AlCl₃ adsorbed on the β-Si₃N₄(0001) surface bearing 6.0 Cl and 6.0 NH groups per nm², coverage 0.67 per nm², intact / r2SCAN+rVV10 (remark: not checked against measurements) / adsorption energy referenced to half a gas-phase Al₂Cl₆ molecule 0.23 eV